Computed values

tetragonal indium gallium aluminum arsenide (InGa2AlAs4) (P-4m2), Ti replacing In, 1 of 4 replaced
functional: HSE
theoretical gap between filled and empty levels: 1.392 eV
net spin moment of the cell: 1 μB
largest spin moment on one atom: 0.820 μB

wurtzite InN (P63mc), neutral H interstitial defect, periodic cell with 36 atoms
functional: r²SCAN
theoretical gap between filled and empty levels: 0.000 eV

monoclinic Sn4SSeTe2 (P2/m), ε_biaxial = -1.5%, strain plane (001) in the ordered-cell basis
functional: DFT-LDA
theoretical gap between filled and empty levels: 0.000 eV

tetragonal ZrSiS (P4/nmm), neutral B interstitial defect, periodic cell with 24 atoms
functional: GGA-PBEsol
theoretical gap between filled and empty levels: 0.000 eV